## zinc-blende CdTe (space group F-43m), vacancy of Cd next to a vacancy of Cd
HSE06 results
remark: v_Cd–v_Cd can rearrange into a lower defect
metastable transition level above valence band (-1/-2): 0.47 eV
metastable transition level below conduction band (-1/-2): 1.04 eV

## monoclinic zirconium(IV) oxide, (Va_O + Va_O) complex
PBE0 results
transition level above valence band (+4/+3): 3.70 eV
transition level above valence band (+3/+2): 3.91 eV
transition level above valence band (+2/+1): 4.13 eV
transition level above valence band (+1/0): 4.43 eV
transition level above valence band (0/-1): 5.14 eV
transition level above valence band (-1/-2): 5.42 eV